{"formula": "Ge4SF6", "sg": "R3, rhombohedral", "xc": "r2SCAN+D3(BJ)", "mean electron effective mass [m_e]": 0.92}
{"formula": "Zn2SrTeO6", "sg": "R-3, rhombohedral", "xc": "r2SCAN meta-GGA", "mean electron effective mass [m_e]": 0.39}